First-principles data

ZnTiF6 in P-31c, no. 163
functional: DFT (PBEsol)
formation energy from the elements: -3.00 eV atom⁻¹

PtCuO4 in I41md
functional: DFT (PBEsol)
calculated VBM–CBM gap: 0.00 eV

HfRuBr6 in P-31m, no. 162
functional: rev-vdW-DF2
m_e*: 1.46 mₑ

Pd4Si in P4/nmm
functional: GAM
density of states within about 0.2 eV of the Fermi energy: 0.381 states/eV per atom

ordered Cd0.2Zn0.8S0.4Se0.6 in R3m, no. 160
functional: M05
calculated VBM–CBM gap: 3.32 eV

KScSSe in R3m, no. 160
functional: r2SCAN meta-GGA
remark: without LO-TO splitting
highest Γ-point phonon frequency: 314 cm^-1

Nb2CoAl4 in Cm, no. 8, spins alternating (110) planes
functional: HSE06 hybrid DFT
net magnetic moment μ: 0.00 μ_B/atom

Fe3CoNi12 in P4/mmm, no. 123
functional: MEAM (force field)
bulk modulus B: 187 GPa

Sc2ZrPd in P4/mmm, no. 123, +1% biaxial strain in the (001) plane
functional: r2SCAN meta-GGA
ε_zz (z normal to the (001) plane): -1.205 %

Sc2Pd4ZnIn in R-3m, no. 166, +0.75% biaxial strain in the (11-20) plane
functional: DFT (PBEsol)
mean atomic volume: 16.4 Å³/atom

Co3FePdNi3 in P4mm, no. 99
functional: r2SCAN meta-GGA
remark: doubtful: the cell isn't fully relaxed
mean atomic volume: 11.5 Å³/atom

ordered Sr0.8Ca0.2S in I4/mmm, no. 139
functional: r2SCAN meta-GGA
a: 4.236 Å
c: 29.89 Å
density ρ: 3.410 g cm⁻³
mean distance to the closest neighbouring atom: 2.948 Å

Au8Ag in I4/mmm, +0.5% uniaxial strain along [110]
functional: r2SCAN meta-GGA
density ρ: 17.54 g cm⁻³

Heusler NbCo2Al in Fm-3m, -0.5% uniaxial strain along [001]
functional: DFT (PBEsol)
density ρ: 7.734 g cm⁻³
mean distance to the closest neighbouring atom: 2.550 Å
shortest Al–X distance (X in the first shell): 2.550 Å
distance from Al to its farthest first-shell neighbor: 2.550 Å
mean ε_trans: 0.171 %

YHfGe in P4/nmm, no. 129
functional: MACE-MPA-0 (machine-learned potential)
formation energy from the elements: -0.68 eV atom⁻¹

In4NSb3 in R3m, at 6 GPa
functional: r2SCAN meta-GGA
a: 4.203 Å
c: 42.59 Å
density ρ: 6.411 g cm⁻³
mean distance to the closest neighbouring atom: 2.519 Å
shortest Sb–X distance (X in the first shell): 2.687 Å
distance from Sb to its farthest first-shell neighbor: 2.767 Å